Relaxed structures from a DFT study of an O vacancy holding one H in amorphous In-Si oxide (In:Si = 14:1)

They can include metastable forms and reference structures, such as a clean host or a free molecule. Learned potentials proposed many of the starting structures, and made any amorphous part.

A periodic cell (HIn56O91Si4, charge +1), relaxed in r2SCAN:
152
Lattice="12.6 0 0 0 12.6 0 0 0 12.6" pbc="T T T"
H 6.226 4.276 0.244
In 5.656 6.104 0.271
O 1.352 11.484 0.308
In 6.775 11.639 0.348
O 0.405 5.397 0.406
In 10.323 2.155 0.451
Si 11.768 6.474 0.536
O 4.831 1.944 0.586
O 8.642 3.344 0.586
O 7.757 6.761 0.712
O 5.293 8.23 0.738
In 6.886 2.406 0.825
In 1.126 9.227 0.835
O 10.51 0.095 0.984
O 11.684 10.114 1.108
O 8.434 10.423 1.159
O 2.494 3.283 1.267
O 7.655 0.576 1.407
In 3.354 11.822 1.367
In 0.413 3.444 1.54
In 9.287 5.067 1.523
In 7.368 8.62 1.661
In 12.409 12.245 1.66
O 2.393 7.059 1.906
O 10.896 3.602 2.035
O 2.873 9.895 2.04
O 11.471 6.81 2.128
O 5.407 11.377 2.107
In 3.122 5.057 2.201
O 5.014 6.075 2.359
In 9.098 12.273 2.55
In 4.144 8.167 2.558
O 2.965 0.717 2.694
O 0.062 1.623 2.67
In 4.476 2.11 2.681
In 11.042 8.922 2.84
O 6.599 3.056 2.882
O 0.537 8.811 2.907
O 8.951 8.419 3.093
In 0.736 6.759 3.2
O 1.228 4.742 3.264
O 8.399 5.407 3.327
O 6.08 8.662 3.353
O 10.423 10.862 3.515
O 0.558 11.614 3.453
In 6.265 4.964 3.562
Si 5.952 11.795 3.594
O 5.809 0.798 3.792
O 9.263 1.365 3.822
O 4.151 3.883 3.766
O 7.51 11.386 3.77
In 11.043 2.404 3.922
In 1.891 10.006 4.05
In 1.439 0.896 4.201
In 9.005 6.892 4.625
O 3.43 8.448 4.582
In 8.764 9.951 4.602
In 7.407 2.009 4.672
O 11.561 4.117 4.932
O 10.854 8.01 4.897
O 5.144 11.101 4.854
O 2.589 11.802 5.027
O 6.54 6.155 5.218
O 12.111 0.907 5.269
O 1.103 6.776 5.26
In 5.897 8.227 5.343
In 11.567 11.451 5.27
O 1.874 2.637 5.391
In 0.961 4.575 5.495
O 0.473 9.921 5.67
In 3.815 3.294 5.81
Si 4.011 11.856 5.807
O 8.622 3.434 5.92
O 7.941 8.586 5.935
O 9.561 11.274 5.933
O 5.939 3.204 6.006
O 4.419 0.743 6.227
In 2.992 7.264 6.328
In 12.39 7.964 6.428
O 7.425 0.873 6.579
O 9.136 6.168 6.592
In 10.547 4.485 6.697
In 7.243 4.858 6.715
O 2.928 5.137 6.67
O 3.728 10.805 7.032
O 4.898 7.85 7.06
O 12.42 5.391 7.24
In 8.159 11.613 7.341
In 12.485 1.186 7.369
In 1.481 10.811 7.388
O 12.01 11.624 7.442
O 1.765 0.313 7.549
O 10.936 2.499 7.473
O 1.741 8.505 7.533
In 8.916 2.148 7.63
In 5.703 1.615 7.67
In 9.202 8.008 7.766
O 3.892 2.853 7.925
O 11.266 8.304 8.1
O 9.213 4.278 8.425
O 6.013 5.185 8.378
O 9.252 10.069 8.45
O 9.34 0.299 8.575
O 6.681 11.115 8.699
O 0.762 2.711 8.845
In 2.587 1.549 8.935
In 3.814 4.688 8.888
In 4.618 10.979 8.863
In 5.623 7.315 9.015
O 7.242 2.322 9.059
In 0.514 4.933 9.115
O 4.552 0.438 9.163
O 7.609 7.961 9.19
In 10.799 11.372 9.156
O 3.627 6.676 9.349
In 2.394 8.409 9.526
O 2.176 10.608 9.467
O 10.016 6.523 9.683
Si 9.846 4.889 9.793
O 4.531 9.129 9.777
O 12.277 0.243 9.91
O 0.752 6.968 10.002
In 6.722 4.188 10.148
O 11.339 4.316 10.11
In 7.894 9.919 10.07
In 11.487 8.079 10.247
In 8.397 0.835 10.383
In 11.962 2.247 10.429
O 2.144 4.574 10.405
O 4.828 3.396 10.51
O 11.862 10.186 10.643
O 8.6 4.753 10.85
O 6.318 6.309 10.883
In 0.948 11.546 10.861
O 9.166 11.509 10.899
O 2.689 1.476 11.036
O 9.947 1.993 10.98
In 4.716 0.927 11.218
O 9.536 8.71 11.246
In 8.421 6.912 11.269
O 6.737 0.761 11.569
O 6.599 9.992 11.684
In 1.935 6.372 11.775
O 2.489 8.549 11.794
In 4.543 9.438 11.848
In 3.222 3.391 11.932
O 4.347 11.562 12.142
O 12.371 7.795 12.38
In 10.143 10.436 12.38
O 12.365 2.291 12.462
O 10.351 5.995 12.549
O 3.627 5.436 12.585

A periodic cell (HIn56O91Si4, charge +1), relaxed in HSE06:
152
Lattice="12.6 0 0 0 12.6 0 0 0 12.6" pbc="T T T"
O 10.34 6.006 0.003
In 5.646 6.129 0.244
H 6.219 4.31 0.288
O 1.313 11.454 0.31
O 0.396 5.405 0.407
In 6.797 11.618 0.356
In 10.331 2.16 0.469
O 4.865 1.975 0.59
O 8.646 3.336 0.609
Si 11.769 6.484 0.561
O 7.738 6.763 0.726
O 5.291 8.261 0.729
In 1.122 9.218 0.843
In 6.904 2.398 0.86
O 10.511 0.133 1.048
O 11.646 10.112 1.097
O 8.402 10.374 1.142
O 2.496 3.328 1.227
O 7.671 0.56 1.398
In 3.337 11.806 1.39
In 0.426 3.449 1.54
In 9.3 5.039 1.549
In 7.363 8.589 1.694
In 12.397 12.238 1.665
O 2.392 7.061 1.917
O 10.906 3.601 2.045
O 2.863 9.894 2.041
O 11.498 6.829 2.149
O 5.409 11.398 2.103
In 3.123 5.066 2.194
O 5.007 6.087 2.34
In 4.133 8.173 2.552
In 9.1 12.306 2.58
O 2.969 0.733 2.67
O 0.074 1.636 2.677
In 4.489 2.106 2.676
In 11.051 8.949 2.837
O 6.637 3.064 2.908
O 0.536 8.83 2.902
O 8.971 8.43 3.097
In 0.754 6.779 3.216
O 1.238 4.761 3.262
O 8.41 5.45 3.326
O 6.064 8.639 3.364
O 0.571 11.627 3.438
In 6.276 4.98 3.508
O 10.422 10.881 3.523
Si 5.952 11.806 3.59
O 4.166 3.871 3.735
O 5.825 0.809 3.788
O 7.507 11.383 3.759
O 9.269 1.382 3.851
In 11.061 2.399 3.923
In 1.883 10.022 4.051
In 1.45 0.906 4.189
O 3.353 8.446 4.547
In 9.1 6.894 4.612
In 8.762 9.957 4.585
In 7.408 2.018 4.702
O 5.139 11.118 4.843
O 11.558 4.101 4.939
O 10.885 8.041 4.882
O 2.598 11.822 5.01
O 6.476 6.098 5.207
O 12.137 0.9 5.271
O 1.062 6.773 5.275
In 5.953 8.161 5.337
In 11.555 11.473 5.286
O 1.902 2.649 5.365
In 0.96 4.571 5.487
O 0.469 9.97 5.682
In 3.824 3.334 5.799
Si 4.01 11.861 5.803
O 8.606 3.43 5.949
O 7.982 8.548 5.889
O 9.554 11.254 5.929
O 5.926 3.185 6.027
O 4.434 0.728 6.25
In 2.99 7.275 6.302
In 12.403 8.019 6.412
O 7.431 0.882 6.6
O 2.944 5.157 6.61
O 9.15 6.152 6.566
In 10.556 4.46 6.709
In 7.238 4.855 6.686
O 4.901 7.868 7.019
O 3.705 10.817 7.029
O 12.449 5.279 7.261
In 8.184 11.633 7.345
In 12.485 1.188 7.372
O 10.914 2.462 7.442
In 1.471 10.831 7.406
O 1.738 8.498 7.51
O 11.993 11.646 7.464
O 1.752 0.318 7.587
In 5.696 1.628 7.677
In 8.902 2.156 7.659
In 9.19 8.013 7.731
O 3.878 2.868 7.926
O 11.245 8.228 8.07
O 9.246 4.276 8.441
O 6.045 5.21 8.355
O 9.272 10.072 8.447
O 9.321 0.306 8.608
O 6.701 11.071 8.64
In 4.664 10.973 8.818
In 2.6 1.555 8.945
O 0.739 2.659 8.893
In 3.838 4.701 8.892
In 5.63 7.332 8.982
O 7.237 2.327 9.069
In 0.51 4.89 9.139
O 7.598 7.984 9.113
O 4.565 0.418 9.181
In 10.782 11.383 9.177
O 3.647 6.691 9.284
In 2.39 8.39 9.503
O 2.092 10.555 9.462
O 10.025 6.503 9.734
Si 9.863 4.873 9.817
O 4.505 9.149 9.758
O 12.249 0.191 9.995
O 0.748 6.962 10
In 7.893 9.901 10.047
In 6.747 4.221 10.114
O 11.345 4.287 10.14
In 11.479 8.048 10.219
In 8.393 0.825 10.415
O 2.158 4.598 10.385
In 11.961 2.204 10.466
O 4.851 3.515 10.491
O 11.809 10.128 10.625
O 8.608 4.733 10.86
O 6.355 6.351 10.87
In 0.889 11.44 10.877
O 9.158 11.489 10.914
O 2.761 1.555 11.028
O 9.946 1.963 11.011
O 9.492 8.687 11.23
In 4.707 0.869 11.253
In 8.438 6.882 11.31
O 6.724 0.73 11.573
O 6.548 10.07 11.605
In 1.908 6.379 11.776
O 2.477 8.545 11.789
In 4.529 9.449 11.829
In 3.277 3.439 11.917
O 4.272 11.552 12.158
O 12.363 7.795 12.388
In 10.102 10.37 12.374
O 12.356 2.301 12.482
O 3.62 5.484 12.565

A periodic cell (HIn56O91Si4, charge -1), relaxed in r2SCAN:
152
Lattice="12.6 0 0 0 12.6 0 0 0 12.6" pbc="T T T"
O 3.567 5.464 0.024
O 10.314 6.007 0.04
In 5.591 6.135 0.315
O 1.334 11.497 0.316
In 6.635 11.511 0.271
H 6.156 4.392 0.409
O 5.046 1.952 0.525
In 10.294 2.192 0.516
O 0.347 5.371 0.483
Si 11.721 6.464 0.636
O 7.689 6.8 0.68
In 7.189 2.676 0.754
O 5.187 8.202 0.84
O 7.762 0.605 0.918
In 1.117 9.224 0.877
O 10.519 0.123 0.985
O 11.678 10.115 1.13
O 2.482 3.269 1.237
O 8.395 10.457 1.17
In 3.35 11.82 1.315
In 9.074 4.942 1.386
In 0.405 3.45 1.556
In 7.317 8.629 1.665
In 12.392 12.261 1.657
O 2.34 7.079 1.896
O 10.834 3.581 2.048
O 2.836 9.921 2.073
O 5.424 11.36 2.109
In 3.104 5.044 2.2
O 11.473 6.835 2.22
In 8.989 12.264 2.411
O 4.961 6.091 2.479
In 4.609 2.064 2.556
In 4.084 8.17 2.644
O 3.028 0.711 2.675
O 0.057 1.652 2.68
O 6.672 3.067 2.841
In 11.002 8.938 2.863
O 0.498 8.848 2.953
O 8.9 8.43 3.1
In 0.746 6.798 3.25
O 1.23 4.768 3.293
O 8.352 5.424 3.272
O 6.038 8.687 3.4
O 10.39 10.911 3.501
O 0.535 11.67 3.454
In 6.234 4.925 3.646
Si 5.959 11.779 3.593
O 5.913 0.79 3.711
O 9.234 1.359 3.687
O 4.137 3.792 3.658
O 7.515 11.359 3.752
In 11.016 2.404 3.935
In 1.843 10.055 4.063
In 1.454 0.936 4.163
In 7.452 2.026 4.647
In 8.955 6.858 4.635
O 3.271 8.473 4.596
In 8.808 9.961 4.635
O 5.099 11.154 4.844
O 10.752 8.132 4.932
O 11.533 4.104 4.973
O 2.532 11.837 5.049
O 12.089 0.961 5.286
O 6.634 6.143 5.279
O 0.988 6.831 5.321
In 11.52 11.531 5.273
O 1.808 2.646 5.382
In 5.974 8.197 5.376
In 0.929 4.612 5.521
In 3.762 3.31 5.696
O 0.413 10.024 5.683
O 5.917 3.294 5.775
Si 3.972 11.918 5.791
O 8.67 3.404 5.934
O 7.971 8.608 5.973
O 9.543 11.328 5.972
O 4.351 0.852 6.063
In 2.947 7.322 6.396
In 12.323 8.099 6.418
O 7.399 0.856 6.519
O 2.91 5.181 6.492
O 9.157 6.168 6.618
In 10.534 4.475 6.758
In 7.225 4.746 6.824
O 4.869 7.958 7.019
O 3.71 10.944 7.072
O 12.425 5.32 7.295
In 12.514 1.245 7.39
In 1.467 10.886 7.406
In 8.101 11.632 7.366
In 5.646 1.691 7.488
O 1.681 8.625 7.544
O 11.978 11.704 7.488
O 1.773 0.375 7.616
O 10.918 2.476 7.605
In 8.881 2.141 7.699
O 3.824 2.934 7.816
In 9.17 8.024 7.81
O 11.229 8.352 8.108
O 5.941 5.34 8.366
O 6.562 10.778 8.421
O 7.053 2.854 8.474
O 9.262 4.306 8.508
O 9.213 10.116 8.507
O 9.112 0.348 8.744
In 3.805 4.753 8.832
O 0.781 2.734 8.937
In 4.589 11.075 8.943
In 2.651 1.611 8.985
O 3.493 6.762 9.034
In 5.571 7.395 8.979
O 4.635 0.562 9.058
In 0.487 4.969 9.184
O 7.585 7.998 9.248
In 10.752 11.421 9.205
In 2.325 8.462 9.547
O 2.201 10.682 9.487
O 10.003 6.579 9.681
O 4.483 9.155 9.79
Si 9.834 4.964 9.874
O 12.222 0.272 9.986
O 0.704 7.02 10.029
In 6.692 4.188 10.149
In 7.765 10.063 10.073
O 11.325 4.382 10.224
In 11.452 8.099 10.271
O 4.686 3.552 10.405
In 11.922 2.286 10.461
O 2.109 4.676 10.457
O 11.912 10.178 10.624
In 8.369 0.791 10.727
O 8.567 4.877 10.919
O 6.17 6.349 10.885
O 9.284 11.478 10.928
In 0.935 11.57 10.872
O 6.603 12.273 10.902
In 5.107 1.195 11.092
O 2.918 1.452 11.054
O 9.916 2.082 11.075
O 6.995 2.352 11.23
In 8.26 7.046 11.219
O 9.584 8.685 11.285
O 2.455 8.537 11.797
O 6.705 9.591 11.811
In 3.202 3.408 11.908
In 1.837 6.404 11.865
In 4.54 9.34 11.865
O 4.385 11.417 12.179
In 10.134 10.371 12.411
O 12.349 2.289 12.494
O 12.39 7.755 12.463

A periodic cell (HIn56O91Si4, charge -1), relaxed in HSE06:
152
Lattice="12.6 0 0 0 12.6 0 0 0 12.6" pbc="T T T"
O 3.556 5.501 0.006
O 10.32 6.008 0.078
In 5.585 6.16 0.294
O 1.305 11.467 0.313
In 6.609 11.515 0.266
O 5.088 1.977 0.549
In 10.314 2.19 0.542
H 6.143 4.427 0.465
O 0.352 5.378 0.482
Si 11.731 6.47 0.651
O 7.675 6.831 0.664
In 7.207 2.671 0.772
O 5.186 8.225 0.83
O 7.759 0.594 0.93
In 1.114 9.218 0.881
O 10.52 0.149 1.041
O 11.637 10.109 1.117
O 2.476 3.309 1.215
O 8.362 10.442 1.167
In 3.347 11.805 1.332
In 9.092 4.912 1.387
In 0.414 3.459 1.57
In 7.313 8.618 1.69
In 12.383 12.245 1.661
O 2.345 7.083 1.911
O 10.848 3.572 2.06
O 2.824 9.92 2.072
O 5.425 11.372 2.124
In 3.11 5.053 2.196
O 11.498 6.854 2.23
In 8.978 12.269 2.419
O 4.953 6.106 2.464
In 4.632 2.062 2.563
In 4.078 8.18 2.633
O 3.041 0.722 2.652
O 0.071 1.655 2.686
O 6.709 3.072 2.877
O 0.494 8.866 2.944
In 11.006 8.957 2.863
O 8.91 8.445 3.106
O 8.369 5.478 3.241
O 1.237 4.79 3.288
In 0.761 6.819 3.256
O 6.028 8.658 3.41
O 0.556 11.678 3.435
O 10.39 10.919 3.518
O 4.162 3.794 3.633
In 6.263 4.952 3.571
Si 5.96 11.786 3.604
O 5.926 0.796 3.724
O 9.242 1.35 3.714
O 7.514 11.357 3.756
In 11.034 2.379 3.934
In 1.833 10.069 4.058
In 1.47 0.936 4.152
In 9.018 6.86 4.62
O 3.217 8.471 4.564
In 8.805 9.963 4.632
In 7.458 2.025 4.666
O 10.765 8.154 4.918
O 5.105 11.166 4.855
O 11.528 4.077 4.968
O 2.543 11.838 5.04
O 12.117 0.94 5.288
O 1.835 2.657 5.341
O 6.612 6.087 5.258
O 0.941 6.832 5.322
In 11.502 11.541 5.294
In 6.013 8.13 5.369
In 0.922 4.605 5.5
In 3.761 3.354 5.683
O 0.411 10.062 5.694
O 5.886 3.253 5.82
Si 3.971 11.918 5.798
O 8.634 3.408 5.949
O 7.992 8.575 5.946
O 9.533 11.305 5.982
O 4.346 0.843 6.084
In 2.937 7.33 6.348
O 2.902 5.208 6.412
In 12.327 8.141 6.398
O 7.403 0.861 6.542
O 9.181 6.158 6.589
In 10.532 4.451 6.747
In 7.191 4.728 6.8
O 4.87 7.928 6.981
O 3.702 10.956 7.086
O 12.442 5.22 7.299
In 12.495 1.234 7.398
In 1.461 10.896 7.422
In 8.122 11.654 7.386
In 5.631 1.709 7.481
O 10.884 2.438 7.532
O 1.69 8.613 7.521
O 11.961 11.711 7.515
O 1.749 0.376 7.644
In 8.86 2.148 7.717
O 3.789 2.969 7.828
In 9.173 8.009 7.785
O 11.221 8.308 8.079
O 5.96 5.348 8.362
O 6.593 10.798 8.438
O 7.039 2.852 8.486
O 9.285 4.293 8.51
O 9.226 10.111 8.504
O 9.104 0.36 8.775
In 3.833 4.761 8.864
In 4.629 11.097 8.928
In 2.647 1.617 8.985
O 0.745 2.686 8.974
In 5.574 7.403 8.958
O 4.634 0.576 9.056
O 3.523 6.761 9.052
In 0.475 4.929 9.191
O 7.591 7.983 9.21
In 10.733 11.428 9.228
In 2.332 8.446 9.521
O 2.135 10.64 9.484
O 10.025 6.564 9.68
O 4.474 9.182 9.765
Si 9.851 4.955 9.872
O 0.702 7.009 10.018
O 12.197 0.23 10.056
In 6.72 4.201 10.141
In 7.785 10.026 10.057
O 11.326 4.353 10.235
In 11.449 8.079 10.241
O 4.721 3.598 10.43
O 2.115 4.681 10.43
In 11.927 2.249 10.507
O 11.864 10.136 10.607
In 8.365 0.785 10.761
O 8.581 4.886 10.909
O 6.185 6.365 10.873
In 0.883 11.482 10.881
O 9.259 11.458 10.945
O 6.57 12.341 10.938
O 2.971 1.525 11.04
In 5.131 1.281 11.083
O 9.928 2.042 11.117
O 7.027 2.39 11.245
In 8.256 7.031 11.216
O 9.566 8.66 11.261
O 2.449 8.532 11.782
In 4.533 9.342 11.844
O 6.68 9.633 11.76
In 3.201 3.456 11.901
In 1.821 6.414 11.85
O 4.369 11.388 12.215
In 10.083 10.318 12.414
O 12.354 2.3 12.519
O 12.399 7.754 12.468

A periodic cell (In56O92Si4), relaxed in r2SCAN:
152
Lattice="12.6 0 0 0 12.6 0 0 0 12.6" pbc="T T T"
O 10.376 5.974 0.004
O 3.671 5.432 0.089
In 6.697 11.387 0.24
O 1.383 11.498 0.284
O 4.922 1.508 0.501
In 10.415 2.294 0.452
O 0.437 5.418 0.473
In 5.675 6.003 0.528
Si 11.779 6.48 0.588
O 7.856 0.506 0.721
In 6.897 2.386 0.685
O 8.672 3.325 0.842
O 7.745 6.689 0.816
O 5.255 8.166 0.904
In 1.171 9.197 0.898
O 10.605 0.23 0.988
O 2.608 3.263 1.232
O 11.72 10.132 1.162
O 8.444 10.405 1.201
In 3.412 11.863 1.234
In 0.487 3.482 1.525
O 5.93 4.005 1.633
In 9.282 5.127 1.593
In 12.456 12.262 1.624
In 7.34 8.59 1.692
O 2.331 7.164 1.862
O 5.477 11.514 2.013
O 10.996 3.7 2.062
O 2.872 9.987 2.077
In 3.146 5.152 2.217
O 11.47 6.835 2.172
In 4.268 2.231 2.338
In 9.074 12.311 2.326
O 0.105 1.678 2.639
O 2.978 0.662 2.68
O 4.912 6.247 2.704
In 4.125 8.277 2.692
In 11.019 8.936 2.919
O 0.516 8.851 2.966
O 8.918 8.39 3.139
In 0.73 6.797 3.239
O 1.287 4.779 3.26
O 6.042 1.16 3.401
O 8.384 5.259 3.428
Si 5.987 12.105 3.438
O 6.127 8.845 3.471
O 10.332 10.886 3.501
O 0.47 11.674 3.478
O 9.242 1.445 3.605
O 4.129 3.804 3.683
In 6.201 4.86 3.665
O 7.529 11.655 3.7
In 11.051 2.463 3.873
In 1.838 10.104 4.053
In 1.401 0.944 4.168
In 8.615 10.047 4.525
O 3.302 8.577 4.614
O 5.096 11.482 4.649
In 8.976 6.849 4.693
In 7.609 1.914 4.822
O 10.894 7.908 4.871
O 11.611 4.071 5.024
O 2.492 11.905 5.065
O 12.034 0.973 5.271
O 6.707 6.157 5.279
O 1.105 6.789 5.298
In 11.479 11.509 5.272
O 1.844 2.638 5.389
O 6.129 3.408 5.447
In 6.037 8.155 5.404
In 1.01 4.6 5.531
In 3.849 3.215 5.675
O 0.405 9.996 5.674
Si 3.977 12.044 5.706
O 9.479 11.309 5.919
O 4.391 0.981 6.003
O 8.817 3.276 6.04
O 8.047 8.619 5.961
In 3.003 7.322 6.334
In 12.381 8.024 6.41
O 3.022 5.153 6.538
O 7.364 0.773 6.585
O 9.181 6.114 6.659
In 10.617 4.431 6.804
In 7.328 4.727 6.81
O 3.811 10.999 6.943
O 4.895 7.946 7.038
O 12.489 5.344 7.296
In 1.493 10.867 7.349
In 12.554 1.219 7.352
In 8.147 11.559 7.413
O 1.745 8.601 7.507
O 11.976 11.697 7.461
O 1.811 0.353 7.579
In 5.684 1.572 7.598
O 11.019 2.449 7.825
O 3.958 2.889 7.779
In 8.963 2.132 7.876
In 9.207 7.976 7.851
O 11.272 8.322 8.086
O 7.058 2.895 8.387
O 6.011 5.341 8.359
O 6.596 10.648 8.388
O 9.31 4.271 8.515
O 9.266 10.064 8.548
In 3.867 4.755 8.728
O 9.099 0.289 8.804
In 4.611 10.939 8.835
In 2.681 1.608 8.935
O 0.89 2.773 8.892
O 4.622 0.435 9.026
In 5.612 7.352 9.003
In 0.535 4.988 9.2
O 3.56 6.723 9.152
In 10.795 11.413 9.23
O 7.607 7.926 9.311
O 2.256 10.646 9.415
In 2.36 8.432 9.52
O 10.041 6.557 9.659
O 4.532 9.095 9.796
Si 9.874 4.947 9.877
O 12.303 0.254 9.95
O 0.754 7.029 10.019
In 6.699 4.134 10.15
In 7.795 10.014 10.095
O 11.372 4.381 10.218
In 11.492 8.076 10.248
O 4.662 3.592 10.35
In 11.944 2.278 10.351
O 2.1 4.697 10.529
O 11.965 10.152 10.609
In 1.005 11.539 10.834
O 6.679 12.105 10.847
In 8.415 0.712 10.882
O 8.594 4.831 10.889
O 2.918 1.409 11
O 9.959 2.036 11.006
O 9.352 11.404 10.968
In 5.04 0.891 11.072
O 6.229 6.187 11.072
O 6.853 2.219 11.161
In 8.285 6.959 11.288
O 9.613 8.6 11.308
In 3.19 3.398 11.817
O 2.507 8.524 11.792
O 6.767 9.459 11.841
In 1.947 6.414 11.868
In 4.592 9.239 11.873
O 4.405 11.337 12.089
O 12.443 2.396 12.402
O 12.403 7.795 12.435
In 10.2 10.26 12.416

A periodic cell (HIn56O91Si4, charge +1), relaxed in r2SCAN:
152
Lattice="12.6 0 0 0 12.6 0 0 0 12.6" pbc="T T T"
In 5.629 6.091 0.229
O 1.324 11.523 0.312
O 0.388 5.367 0.394
In 6.883 11.622 0.374
In 10.259 2.14 0.472
Si 11.756 6.454 0.54
O 8.567 3.329 0.599
O 7.715 6.68 0.716
O 5.307 8.246 0.742
O 4.819 1.373 0.757
In 6.8 2.333 0.759
In 1.13 9.26 0.841
O 10.521 0.085 1.01
O 11.685 10.098 1.097
O 2.637 3.306 1.195
O 8.447 10.344 1.157
O 7.792 0.586 1.333
In 3.414 11.9 1.376
In 0.478 3.417 1.477
In 9.26 5.03 1.507
In 12.435 12.299 1.642
In 7.361 8.561 1.671
O 10.902 3.597 1.998
O 2.412 7.074 1.962
O 2.874 9.95 2.039
O 11.473 6.801 2.128
O 5.454 11.346 2.067
In 3.126 5.08 2.198
O 5.05 6.03 2.294
In 4.138 8.205 2.55
In 9.127 12.287 2.593
O 0.097 1.663 2.672
In 4.44 2.115 2.684
O 2.956 0.69 2.812
O 6.538 3.054 2.81
In 11.038 8.917 2.816
O 0.534 8.812 2.897
O 8.948 8.382 3.09
O 1.225 4.724 3.225
In 0.729 6.756 3.197
O 8.407 5.366 3.334
O 6.073 8.637 3.357
O 10.409 10.84 3.515
O 0.516 11.635 3.457
In 6.267 4.947 3.556
Si 5.957 11.793 3.565
O 5.848 0.795 3.761
O 9.263 1.392 3.835
O 4.129 3.893 3.776
O 7.51 11.368 3.762
In 11.044 2.447 3.886
In 1.865 10.034 4.029
In 1.408 0.905 4.236
In 9.047 6.853 4.61
O 3.395 8.486 4.559
In 8.764 9.928 4.593
In 7.396 2.026 4.663
O 5.083 11.123 4.79
O 11.537 4.158 4.909
O 10.862 8.002 4.876
O 2.516 11.795 5.109
O 6.536 6.136 5.21
O 12.082 0.938 5.264
O 1.09 6.766 5.255
In 5.928 8.197 5.338
In 11.549 11.473 5.261
O 1.843 2.65 5.434
In 0.943 4.58 5.475
O 0.436 9.94 5.654
In 3.813 3.254 5.787
Si 3.991 11.868 5.792
O 8.609 3.439 5.923
O 7.952 8.579 5.935
O 9.544 11.28 5.914
O 5.936 3.205 5.988
O 4.405 0.765 6.193
In 2.983 7.315 6.292
In 12.384 7.991 6.411
O 7.414 0.893 6.594
O 2.962 5.167 6.621
O 9.141 6.168 6.588
In 10.542 4.483 6.697
In 7.243 4.865 6.731
O 4.894 7.874 7.03
O 3.754 10.824 7.03
O 12.43 5.351 7.239
In 1.48 10.854 7.345
In 8.166 11.63 7.336
In 12.479 1.214 7.365
O 11.998 11.663 7.435
O 10.916 2.504 7.477
O 1.722 8.536 7.487
O 1.76 0.353 7.58
In 5.689 1.61 7.669
In 8.886 2.177 7.655
In 9.189 8.024 7.75
O 3.905 2.875 7.919
O 11.246 8.3 8.078
O 9.196 4.275 8.418
O 6.016 5.231 8.376
O 9.257 10.095 8.455
O 9.317 0.327 8.591
In 3.745 4.822 8.673
O 6.688 11.148 8.689
In 2.586 1.606 8.947
O 0.731 2.7 8.887
In 4.632 10.985 8.858
In 5.62 7.36 8.994
O 7.161 2.362 9.104
In 0.477 4.913 9.132
O 4.523 0.44 9.18
O 7.601 8.002 9.158
In 10.791 11.4 9.156
O 3.604 6.76 9.259
O 2.122 10.606 9.425
In 2.361 8.443 9.487
O 9.996 6.518 9.673
Si 9.811 4.886 9.795
O 4.515 9.146 9.763
O 0.708 6.991 9.947
O 12.274 0.218 9.957
H 4.671 3.82 10.122
O 11.301 4.304 10.127
In 7.883 9.937 10.069
In 6.615 4.226 10.237
In 11.45 8.068 10.227
O 2.173 4.645 10.341
In 8.354 0.843 10.39
In 11.925 2.224 10.454
O 11.813 10.16 10.64
O 8.556 4.769 10.835
O 6.3 6.405 10.876
In 0.913 11.456 10.874
O 9.14 11.52 10.926
O 2.907 1.767 11.011
O 9.91 1.988 10.996
O 9.502 8.706 11.247
In 4.648 0.697 11.299
In 8.409 6.909 11.272
O 6.688 0.718 11.553
O 6.525 10.09 11.634
In 1.841 6.414 11.723
O 2.438 8.572 11.774
In 4.51 9.402 11.841
In 3.481 3.592 11.874
O 4.042 11.437 12.036
O 5.757 3.883 12.248
O 12.389 7.758 12.373
In 10.147 10.429 12.377
O 12.337 2.232 12.482
O 3.567 5.604 12.541
O 10.329 6.002 12.554
